Simulation summary

Pt₄Ni₄Ga (space group I4/mmm, No. 139) was studied in r2SCAN, where its atomic volume equals 13.1 Å³ per atom. Cu₂MoO₄ (space group C2/c, No. 15) was studied in r2SCAN, where its ΔHf equals -1.41 eV atom⁻¹. Within Stillinger-Weber (force field), HgZnSeTe (space group P3m1, No. 156) is found to have a C44 of 18.53 GPa, a Hill-averaged Poisson ratio of 0.339, a longitudinal acoustic velocity (polycrystalline average) of 3.349 km s⁻¹, a vt (polycrystal) of 1.653 km s⁻¹ and a Debye temperature (elastic) of 181.9 K. LiAu₂Al (space group Fm3̄m, No. 225) (on the lattice of ZrAu2Al) was studied in PBEsol, where its C44 equals 28.35 GPa, its Hill-averaged Poisson ratio equals 0.315, its longitudinal acoustic velocity (polycrystalline average) equals 2.558 km s⁻¹, its vt (polycrystal) equals 1.330 km s⁻¹ and its Debye temperature (elastic) equals 169.8 K. Cd₃Be₂S₅ (space group Imm2, No. 44) was studied in PBEsol, where its hole effective mass (harmonic mean over directions) equals 0.444 m0, its G_VRH equals 28.65 GPa, its Young's modulus (Voigt–Reuss–Hill average) equals 75.94 GPa, its Hill-averaged Poisson ratio equals 0.325 and its longitudinal acoustic velocity (polycrystalline average) equals 5.070 km s⁻¹. Co (space group Pm3̄n, No. 223) was studied in PET-OMat-S (machine-learned potential), where its bulk modulus K equals 186 GPa. As measured, Co (hcp, P63/mmc) has a bulk modulus of 190.3 GPa (298 K, self-consistent average of single-crystal elastic constants). Within HSE06, PtPd₂Al (space group Fmmm, No. 69) is found to have a N(E) within ~0.4 eV of EF of 0.361 states/eV per atom. Rb₃K₂LiSb₂ (space group R3̄m, No. 166) was studied in HSE06, where its ΔHf equals -0.48 eV atom⁻¹. C3H6N6O5 (space group P21/c) (at 3 GPa) was studied in rVV10 (remark: doubtful), where its hole effective mass (harmonic mean over directions) equals 6.654 m0. CeSn (space group I4₁/amd, No. 141) was studied in MACE-MPA-0 (machine-learned potential), where its lowest zone-center optical phonon frequency (negative if imaginary) equals 38.55 cm-1. Within WC, AuSn₄InSb₄ (space group P2, No. 3) (at 4.5 GPa) is found to have an atomic volume of 25.3 Å³ per atom. Within r2SCAN, KAsHf₂O₆ (space group Amm2, No. 38) (at 6 GPa) is found to have a calculated band gap Eg of 3.88 eV. MnIrCoSn (space group F4̄3m, No. 216) was studied in PBEsol+DMFT, where its largest persistent d-electron local moment in the paramagnet equals 3.767 Bohr magnetons and its max. d-shell μ_inst equals 3.892 Bohr magnetons. 1T-Nb2CS2 (space group P-3m1) was studied in LDA, where its N(E) within ~0.2 eV of EF equals 0.295 states/eV per atom. Within CHGNet 0.3.0 (machine-learned potential), CoN (space group F4̄3m, No. 216) (-1% biaxial strain in the (110) plane) is found to have an atomic volume of 9.6 Å³ per atom. FeAlGe (space group I4mm, No. 107) was studied in SevenNet-0 (machine-learned potential), where its bulk modulus K equals 156 GPa.